{"formula": "Sc3PdH4", "sg": "P4/mmm", "case": "reaction: release_H2", "xc": "the RPA on a reaction (on r2SCAN's orbitals, with some energies from r2SCAN)", "remark": "with the correction of another form of a product", "RPA decomposition energy per H2 released [eV per molecule]": 1.86}
{"formula": "H4 La1 Y1", "sg": "R-3m", "xc": "the RPA on a reaction (on r2SCAN's orbitals)", "RPA decomposition energy per H2 released [eV per molecule]": 1.84}